First-principles data

According to r2SCAN, cadmium diphosphide (CdP2) (Pna2_1, no. 33) has a density of 4.13 g/cm³, an energy above competing phases of -45 meV/atom and a cohesive energy of 2.82 eV/atom. As measured, it has a density of 4.19 g/cm³ (α, single crystal, directly measured density).
According to r2SCAN, the (001) surface of layered perovskite Sr2MoO4 (I4/mmm) has a work function of 1.68 eV.
At the AMSET without the carriers' screening of phonons (r²SCAN's bands fitted to HSE06's, with spin-orbit coupling) level, aluminum tantalate (AlTaO4) (C2/m, no. 12) shows a mobility of holes at 600 K by AMSET of 1 cm²/(V s), a peak power factor with holes at 600 K by AMSET of 2.8 μW/(cm K²), a Seebeck coefficient with 10¹⁹ holes per cm³ at 600 K by AMSET of 550 μV/K, a peak figure of merit with holes at 600 K for an assumed lattice of 0.16, a mobility of holes at 600 K by AMSET along the second-best axis of 1 cm²/(V s) and a rate at which polar phonons scatter holes in the pure crystal at 600 K of 350.3 per ps.
At the r2SCAN level, cesium dithionate (Cs2S2O6) (P6_3mc, no. 186) shows a density of 3.47 g/cm³, an energy above competing phases of 18 meV/atom and a cohesive energy of 4.22 eV/atom. As measured, Cs2S2O6 (hexagonal K1_2, P6322) has a density of 3.49 g/cm³.
According to r2SCAN, H1 Li4 Sn2 (Cmmm, no. 65) has a shear modulus of 29 GPa and a Young's modulus of 67 GPa.
According to r²SCAN+rVV10, Mo1 O12 Y6 (R-3, no. 148) has a density of 5.37 g/cm³, an energy above competing phases of -6 meV/atom and a cohesive energy of 7.08 eV/atom.
At the r2SCAN level, Au2 Mg3 Zn1 (Cmmm, no. 65) shows a shear modulus of 31 GPa and a Young's modulus of 83 GPa.
According to r²SCAN+rVV10, Ag2 Cd1 Si1 Te4 (I-42m, no. 121) has a volume of 31.0 Å³/atom.
At the r2SCAN level, Li1 Mo1 N2 (R3m, no. 160) (remark: the magnetic order is undecided) shows a net magnetic moment of 0.08 μB/atom.
According to r2SCAN, CaGdPt4 (F-43m) has a density of 14.45 g/cm³, an energy above competing phases of 5 meV/atom, a cohesive energy of 5.88 eV/atom and a states at Fermi level of 0.72 per eV per atom.
At the r²SCAN+rVV10 level, the (111) facet of Sn1 Ti3 (Pm-3m, no. 221) shows a work function of 4.31 eV.
At the Boltzmann equation in r²SCAN+rVV10 level, Bi2 Ca3 Te6 (R-3m, no. 166) shows a share of the lattice thermal conductivity that is tunnelling between modes at 300 K by the Boltzmann equation in r2SCAN of 8.63 %, a mean width of the phonons, as a share of their frequency, at 300 K by the Boltzmann equation in r2SCAN of 1.48 % and a mean lattice thermal conductivity at 300 K by the Boltzmann equation in r2SCAN of 1.95 W/(m K).